| Compound | Space group | Functional | Remark | Undoped Seebeck coefficient (a, 300 K) [μV/K] | Undoped Seebeck coefficient (a, 600 K) [μV/K] | Undoped Seebeck coefficient (a, 900 K) [μV/K] | Undoped Seebeck coefficient (b, 300 K) [μV/K] | Undoped Seebeck coefficient (b, 600 K) [μV/K] | Undoped Seebeck coefficient (b, 900 K) [μV/K] |
|---|---|---|---|---|---|---|---|---|---|
| YAlC | Cmcm | r2SCAN with spin–orbit coupling | The undoped crystal's own electrons and holes change the coefficient by 10 μV/K or more up to 10²¹ per cm³ at 300 K, up to 10²¹ at 600 K and up to 10²¹ at 900 K, and the second set's often at heavier doping and lower temperature too. Those values, of which some even have their sign reversed, hang on the overlap, and on giving electrons and holes the same relaxation time. r2SCAN can close a real gap. HSE06 gives these bands no gap | -19 | -30 | -31 | -5 | -8 | -8 |